With DFT-r2SCAN, we obtain for Li5RuO4 (C2/m) a formation energy of -1.8 eV atom⁻¹.
With DFT-r2SCAN, we obtain for Cr2V3S4 (Cm) a formation energy of -0.9 eV atom⁻¹.